Simulation summary

Boltzmann equation in PET-MAD, on a structure that the potential relaxed and DFT didn't run on Y₂RhIrTe₂ (#122), temperature: 300 finished: relative coherence contribution to the lattice thermal conductivity at 300 K (BTE, machine-learned potential) = 6.59 %, 4ph share of the total scattering rate of heat-carrying phonons at 300 K (phonon BTE with an ML potential) = 4.7 %, thermal-conductivity-weighted median phonon mean free path at 300 K from the BTE with a machine-learning interatomic potential = 39.8 nm, κ_lat (a axis, 300 K, MLIP-BTE) = 2.60 W m⁻¹ K⁻¹, κ_lat along the b axis at 300 K from the phonon Boltzmann equation with a machine-learned potential = 2.60 W m⁻¹ K⁻¹, lattice contribution to the c-axis thermal conductivity at 300 K from Boltzmann transport theory with a machine learning potential (MLP) = 2.46 W m⁻¹ K⁻¹
Boltzmann equation in PET-MAD, on a structure that the potential relaxed and DFT didn't run on MgAl₂SiN₄ (#31), temperature: 300 finished: relative coherence contribution to the lattice thermal conductivity at 300 K (BTE, machine-learned potential) = 0.30 %, 4ph share of the total scattering rate of heat-carrying phonons at 300 K (phonon BTE with an ML potential) = 1.9 %, thermal-conductivity-weighted median phonon mean free path at 300 K from the BTE with a machine-learning interatomic potential = 223.3 nm, κ_lat (a axis, 300 K, MLIP-BTE) = 88.43 W m⁻¹ K⁻¹, κ_lat along the b axis at 300 K from the phonon Boltzmann equation with a machine-learned potential = 95.20 W m⁻¹ K⁻¹, lattice contribution to the c-axis thermal conductivity at 300 K from Boltzmann transport theory with a machine learning potential (MLP) = 94.69 W m⁻¹ K⁻¹
Boltzmann equation in PET-OMat, on a structure that the potential relaxed and DFT didn't run on TlNi₁₈Al₆TaO₃₀ (#148), temperature: 300 finished: relative coherence contribution to the lattice thermal conductivity at 300 K (BTE, machine-learned potential) = 45.31 %, 4ph share of the total scattering rate of heat-carrying phonons at 300 K (phonon BTE with an ML potential) = 11.5 %, thermal-conductivity-weighted median phonon mean free path at 300 K from the BTE with a machine-learning interatomic potential = 10.4 nm, κ_lat (a axis, 300 K, MLIP-BTE) = 1.81 W m⁻¹ K⁻¹, κ_lat along the b axis at 300 K from the phonon Boltzmann equation with a machine-learned potential = 1.81 W m⁻¹ K⁻¹, lattice contribution to the c-axis thermal conductivity at 300 K from Boltzmann transport theory with a machine learning potential (MLP) = 2.09 W m⁻¹ K⁻¹
Boltzmann equation in PET-MAD, on a structure that the potential relaxed and DFT didn't run on OsAs2 (Pnnm), temperature: 300 finished: relative coherence contribution to the lattice thermal conductivity at 300 K (BTE, machine-learned potential) = 0.23 %, 4ph share of the total scattering rate of heat-carrying phonons at 300 K (phonon BTE with an ML potential) = 6.4 %, thermal-conductivity-weighted median phonon mean free path at 300 K from the BTE with a machine-learning interatomic potential = 66.4 nm, κ_lat (a axis, 300 K, MLIP-BTE) = 27.23 W m⁻¹ K⁻¹, κ_lat along the b axis at 300 K from the phonon Boltzmann equation with a machine-learned potential = 33.36 W m⁻¹ K⁻¹, lattice contribution to the c-axis thermal conductivity at 300 K from Boltzmann transport theory with a machine learning potential (MLP) = 32.39 W m⁻¹ K⁻¹
Boltzmann equation in PET-MAD, on a structure that the potential relaxed and DFT didn't run on Li₂ZnTiO₄ (#82), temperature: 300 finished: relative coherence contribution to the lattice thermal conductivity at 300 K (BTE, machine-learned potential) = 1.46 %, 4ph share of the total scattering rate of heat-carrying phonons at 300 K (phonon BTE with an ML potential) = 5.8 %, thermal-conductivity-weighted median phonon mean free path at 300 K from the BTE with a machine-learning interatomic potential = 44.8 nm, κ_lat (a axis, 300 K, MLIP-BTE) = 11.33 W m⁻¹ K⁻¹, κ_lat along the b axis at 300 K from the phonon Boltzmann equation with a machine-learned potential = 11.33 W m⁻¹ K⁻¹, lattice contribution to the c-axis thermal conductivity at 300 K from Boltzmann transport theory with a machine learning potential (MLP) = 12.92 W m⁻¹ K⁻¹
Boltzmann equation in PET-MAD, on a structure that the potential relaxed and DFT didn't run on AgInTeSe (Pmm2), temperature: 300 finished: relative coherence contribution to the lattice thermal conductivity at 300 K (BTE, machine-learned potential) = 3.47 %, 4ph share of the total scattering rate of heat-carrying phonons at 300 K (phonon BTE with an ML potential) = 31.7 %, thermal-conductivity-weighted median phonon mean free path at 300 K from the BTE with a machine-learning interatomic potential = 28.8 nm, κ_lat (a axis, 300 K, MLIP-BTE) = 1.92 W m⁻¹ K⁻¹, κ_lat along the b axis at 300 K from the phonon Boltzmann equation with a machine-learned potential = 1.83 W m⁻¹ K⁻¹, lattice contribution to the c-axis thermal conductivity at 300 K from Boltzmann transport theory with a machine learning potential (MLP) = 1.44 W m⁻¹ K⁻¹
Boltzmann equation in PET-MAD, on a structure that the potential relaxed and DFT didn't run on KTlGa₂Te₃ (#10), temperature: 300 finished: relative coherence contribution to the lattice thermal conductivity at 300 K (BTE, machine-learned potential) = 57.79 %, 4ph share of the total scattering rate of heat-carrying phonons at 300 K (phonon BTE with an ML potential) = 19.6 %, thermal-conductivity-weighted median phonon mean free path at 300 K from the BTE with a machine-learning interatomic potential = 1.7 nm, κ_lat (a axis, 300 K, MLIP-BTE) = 0.28 W m⁻¹ K⁻¹, κ_lat along the b axis at 300 K from the phonon Boltzmann equation with a machine-learned potential = 0.19 W m⁻¹ K⁻¹, lattice contribution to the c-axis thermal conductivity at 300 K from Boltzmann transport theory with a machine learning potential (MLP) = 0.23 W m⁻¹ K⁻¹
Boltzmann equation in PET-MAD, on a structure that the potential relaxed and DFT didn't run on Li2Zn2Ga2AsP3 (P-4m2), temperature: 300 finished: relative coherence contribution to the lattice thermal conductivity at 300 K (BTE, machine-learned potential) = 1.40 %, 4ph share of the total scattering rate of heat-carrying phonons at 300 K (phonon BTE with an ML potential) = 6.3 %, thermal-conductivity-weighted median phonon mean free path at 300 K from the BTE with a machine-learning interatomic potential = 124.6 nm, κ_lat (a axis, 300 K, MLIP-BTE) = 10.10 W m⁻¹ K⁻¹, κ_lat along the b axis at 300 K from the phonon Boltzmann equation with a machine-learned potential = 10.10 W m⁻¹ K⁻¹, lattice contribution to the c-axis thermal conductivity at 300 K from Boltzmann transport theory with a machine learning potential (MLP) = 7.99 W m⁻¹ K⁻¹
Boltzmann equation in PET-MAD, on a structure that the potential relaxed and DFT didn't run on CuIn7Se10 (P1), temperature: 300 finished: relative coherence contribution to the lattice thermal conductivity at 300 K (BTE, machine-learned potential) = 7.90 %, 4ph share of the total scattering rate of heat-carrying phonons at 300 K (phonon BTE with an ML potential) = 14.1 %, thermal-conductivity-weighted median phonon mean free path at 300 K from the BTE with a machine-learning interatomic potential = 62.6 nm, κ_lat (a axis, 300 K, MLIP-BTE) = 1.33 W m⁻¹ K⁻¹, κ_lat along the b axis at 300 K from the phonon Boltzmann equation with a machine-learned potential = 1.02 W m⁻¹ K⁻¹, lattice contribution to the c-axis thermal conductivity at 300 K from Boltzmann transport theory with a machine learning potential (MLP) = 1.18 W m⁻¹ K⁻¹
Boltzmann equation in PET-MAD, on a structure that the potential relaxed and DFT didn't run on Au3Ge2Si3P6 (I-43m), temperature: 300 finished: relative coherence contribution to the lattice thermal conductivity at 300 K (BTE, machine-learned potential) = 41.00 %, 4ph share of the total scattering rate of heat-carrying phonons at 300 K (phonon BTE with an ML potential) = 15.0 %, thermal-conductivity-weighted median phonon mean free path at 300 K from the BTE with a machine-learning interatomic potential = 1.7 nm, κ_lat (a axis, 300 K, MLIP-BTE) = 0.49 W m⁻¹ K⁻¹, κ_lat along the b axis at 300 K from the phonon Boltzmann equation with a machine-learned potential = 0.49 W m⁻¹ K⁻¹, lattice contribution to the c-axis thermal conductivity at 300 K from Boltzmann transport theory with a machine learning potential (MLP) = 0.49 W m⁻¹ K⁻¹
Boltzmann equation in PET-MAD, on a structure that the potential relaxed and DFT didn't run on RbZnInAs₂ (#119), temperature: 300 finished: relative coherence contribution to the lattice thermal conductivity at 300 K (BTE, machine-learned potential) = 10.47 %, 4ph share of the total scattering rate of heat-carrying phonons at 300 K (phonon BTE with an ML potential) = 18.1 %, thermal-conductivity-weighted median phonon mean free path at 300 K from the BTE with a machine-learning interatomic potential = 9.5 nm, κ_lat (a axis, 300 K, MLIP-BTE) = 1.36 W m⁻¹ K⁻¹, κ_lat along the b axis at 300 K from the phonon Boltzmann equation with a machine-learned potential = 1.36 W m⁻¹ K⁻¹, lattice contribution to the c-axis thermal conductivity at 300 K from Boltzmann transport theory with a machine learning potential (MLP) = 0.61 W m⁻¹ K⁻¹
Boltzmann equation in PET-MAD, on a structure that the potential relaxed and DFT didn't run on HgCdS₂ (#115), temperature: 300, grain: 50 finished: relative coherence contribution to the lattice thermal conductivity at 300 K (BTE, machine-learned potential) = 12.29 %, 4ph share of the total scattering rate of heat-carrying phonons at 300 K (phonon BTE with an ML potential) = 42.9 %, thermal-conductivity-weighted median phonon mean free path at 300 K from the BTE with a machine-learning interatomic potential = 5.5 nm, κ_lat (a axis, 300 K, MLIP-BTE) = 1.01 W m⁻¹ K⁻¹, κ_lat along the b axis at 300 K from the phonon Boltzmann equation with a machine-learned potential = 1.01 W m⁻¹ K⁻¹, lattice contribution to the c-axis thermal conductivity at 300 K from Boltzmann transport theory with a machine learning potential (MLP) = 0.66 W m⁻¹ K⁻¹
Boltzmann equation in PET-MAD, on a structure that the potential relaxed and DFT didn't run on LiCa₃AlO₂N₂ (#160), temperature: 300, grain: 20 finished: relative coherence contribution to the lattice thermal conductivity at 300 K (BTE, machine-learned potential) = 2.85 %, 4ph share of the total scattering rate of heat-carrying phonons at 300 K (phonon BTE with an ML potential) = 5.8 %, thermal-conductivity-weighted median phonon mean free path at 300 K from the BTE with a machine-learning interatomic potential = 21.9 nm, κ_lat (a axis, 300 K, MLIP-BTE) = 13.01 W m⁻¹ K⁻¹, κ_lat along the b axis at 300 K from the phonon Boltzmann equation with a machine-learned potential = 13.01 W m⁻¹ K⁻¹, lattice contribution to the c-axis thermal conductivity at 300 K from Boltzmann transport theory with a machine learning potential (MLP) = 9.62 W m⁻¹ K⁻¹
Boltzmann equation in PET-MAD, on a structure that the potential relaxed and DFT didn't run on ZnAl₂SnN₄ (#111), temperature: 300, grain: 20 finished: relative coherence contribution to the lattice thermal conductivity at 300 K (BTE, machine-learned potential) = 0.16 %, 4ph share of the total scattering rate of heat-carrying phonons at 300 K (phonon BTE with an ML potential) = 2.8 %, thermal-conductivity-weighted median phonon mean free path at 300 K from the BTE with a machine-learning interatomic potential = 253.8 nm, κ_lat (a axis, 300 K, MLIP-BTE) = 82.22 W m⁻¹ K⁻¹, κ_lat along the b axis at 300 K from the phonon Boltzmann equation with a machine-learned potential = 82.22 W m⁻¹ K⁻¹, lattice contribution to the c-axis thermal conductivity at 300 K from Boltzmann transport theory with a machine learning potential (MLP) = 66.11 W m⁻¹ K⁻¹
Boltzmann equation in PET-MAD, on a structure that the potential relaxed and DFT didn't run on Y₃CoO₆ (#148), temperature: 300 finished: relative coherence contribution to the lattice thermal conductivity at 300 K (BTE, machine-learned potential) = 4.03 %, 4ph share of the total scattering rate of heat-carrying phonons at 300 K (phonon BTE with an ML potential) = 2.1 %, thermal-conductivity-weighted median phonon mean free path at 300 K from the BTE with a machine-learning interatomic potential = 77.7 nm, κ_lat (a axis, 300 K, MLIP-BTE) = 11.09 W m⁻¹ K⁻¹, κ_lat along the b axis at 300 K from the phonon Boltzmann equation with a machine-learned potential = 11.09 W m⁻¹ K⁻¹, lattice contribution to the c-axis thermal conductivity at 300 K from Boltzmann transport theory with a machine learning potential (MLP) = 8.30 W m⁻¹ K⁻¹
Boltzmann equation in PET-MAD, on a structure that the potential relaxed and DFT didn't run on BaCu₆O₄ (#30), temperature: 300 finished: relative coherence contribution to the lattice thermal conductivity at 300 K (BTE, machine-learned potential) = 49.09 %, 4ph share of the total scattering rate of heat-carrying phonons at 300 K (phonon BTE with an ML potential) = 18.5 %, thermal-conductivity-weighted median phonon mean free path at 300 K from the BTE with a machine-learning interatomic potential = 6.8 nm, κ_lat (a axis, 300 K, MLIP-BTE) = 0.69 W m⁻¹ K⁻¹, κ_lat along the b axis at 300 K from the phonon Boltzmann equation with a machine-learned potential = 0.66 W m⁻¹ K⁻¹, lattice contribution to the c-axis thermal conductivity at 300 K from Boltzmann transport theory with a machine learning potential (MLP) = 0.70 W m⁻¹ K⁻¹